cyclo-CH(CH3)CH2CH2CH2CH2 adsorption structure on Rh(211) by detailed balance with unit sticking on rev-vdW-DF2 (remark: this method missed its lab check on binding energies) → base-10 logarithm of the desorption rate constant in s⁻¹ at 200 °C 7.8, base-10 logarithm of the desorption rate constant in s⁻¹ at 300 °C 9.3, base-10 logarithm of the desorption rate constant in s⁻¹ at 400 °C 10.4
SiH2I2(ads) on TiSi2(021) (C49 structure, Si termination, a < c < b) by detailed balance with unit sticking on r2SCAN+rVV10//rev-vdW-DF2 (remark: the same calculation in rev-vdW-DF2 missed its lab check on binding energies) → base-10 logarithm of the desorption rate constant in s⁻¹ at 200 °C 12.2, base-10 logarithm of the desorption rate constant in s⁻¹ at 300 °C 12.9, base-10 logarithm of the desorption rate constant in s⁻¹ at 400 °C 13.4
Ru(PhEt)(chd) adsorbed on Ru(0001), PhEt: ethylbenzene, chd: 1,3-cyclohexadiene by detailed balance with unit sticking on rev-vdW-DF2 (remark: this method missed its lab check on binding energies) → base-10 logarithm of the desorption rate constant in s⁻¹ at 200 °C -2.7, base-10 logarithm of the desorption rate constant in s⁻¹ at 300 °C 0.9, base-10 logarithm of the desorption rate constant in s⁻¹ at 400 °C 3.4
CH3CH(CH3)NCHCH3 adsorbate on the Ni/Si-terminated NiSi(111) facet by detailed balance with unit sticking on rev-vdW-DF2 (remark: this method missed its lab check on binding energies) → base-10 logarithm of the desorption rate constant in s⁻¹ at 200 °C -3.2, base-10 logarithm of the desorption rate constant in s⁻¹ at 300 °C 0.7, base-10 logarithm of the desorption rate constant in s⁻¹ at 400 °C 3.4
SiF3CH3* on Mo(110) by detailed balance with unit sticking on r2SCAN+rVV10//rev-vdW-DF2 (remark: the same calculation in rev-vdW-DF2 missed its lab check on binding energies) → base-10 logarithm of the desorption rate constant in s⁻¹ at 200 °C 11.0, base-10 logarithm of the desorption rate constant in s⁻¹ at 300 °C 11.7, base-10 logarithm of the desorption rate constant in s⁻¹ at 400 °C 12.1
MoCl4 adsorbate on the Si termination of hexagonal MoSi2(10-11) by detailed balance with unit sticking on r2SCAN+rVV10//rev-vdW-DF2 (remark: the same calculation in rev-vdW-DF2 missed its lab check on binding energies; the surface itself rearranges; some starts fell apart, so it may be short-lived) → base-10 logarithm of the desorption rate constant in s⁻¹ at 200 °C -7.2, base-10 logarithm of the desorption rate constant in s⁻¹ at 300 °C -2.8, base-10 logarithm of the desorption rate constant in s⁻¹ at 400 °C 0.2
AlCp adsorbed on Al/Ir-terminated IrAl(110) by detailed balance with unit sticking on optB88-vdW//rev-vdW-DF2 (remark: the same calculation in rev-vdW-DF2 missed its lab check on binding energies) → base-10 logarithm of the desorption rate constant in s⁻¹ at 200 °C -17.6, base-10 logarithm of the desorption rate constant in s⁻¹ at 300 °C -11.7, base-10 logarithm of the desorption rate constant in s⁻¹ at 400 °C -7.6
WOCl2* on W(110) by detailed balance with unit sticking on RPBE//rev-vdW-DF2 (remark: the same calculation in rev-vdW-DF2 missed its lab check on binding energies; may be bound too weakly, as this method favours another spin; some starts fell apart, so it may be short-lived) → base-10 logarithm of the desorption rate constant in s⁻¹ at 200 °C -20.7, base-10 logarithm of the desorption rate constant in s⁻¹ at 300 °C -13.9, base-10 logarithm of the desorption rate constant in s⁻¹ at 400 °C -9.1
adsorbed AlH2Cl on Al-terminated θ-CuAl2(001) by detailed balance with unit sticking on rev-vdW-DF2 (remark: this method missed its lab check on binding energies) → base-10 logarithm of the desorption rate constant in s⁻¹ at 200 °C -1.1, base-10 logarithm of the desorption rate constant in s⁻¹ at 300 °C 2.0, base-10 logarithm of the desorption rate constant in s⁻¹ at 400 °C 4.1